[SevenNet-l3i5 (machine-learned potential)] ZnLiRbO₂(100) (space group I4̄m2, #119), 5.2 Å thick: surface energy per unit area = 0.67 J m⁻²
[r2SCAN] SnRh₃(101̄0) (space group P6₃/mmc, #194), 9.6 Å thick: surface energy per unit area = 1.44 J m⁻²
[PET-MAD-S 1.6 (machine-learned potential)] PdS(101) (space group P4₂/mmc, #131), 15.1 Å thick: surface energy per unit area = 0.87 J m⁻²
[MACE-MPA-0 (machine-learned potential)] V₂Cu₂O₇(010) (space group Fdd2, #43), 15.2 Å thick (remark: not the ground state): surface energy per unit area = 0.22 J m⁻²